Compound  System  Theory  Remark  Mean reaction energy (from zero up to this coverage) [eV]  Mean reaction energy (from 1.7 per nm² up to this coverage) [eV]
amorphous HfO2 with 6.7 OH per nm², after adsorbing 3.3 HF per nm²  reaction HF(g) → HF(surface, split or whole), 1.20 nm² cell  rev-vdW-DF2//r²SCAN+rVV10  not checked against measurements; a rebuilt layer, which a real surface needn't reach; one patch of a glass that a learned potential made  -1.37  -1.22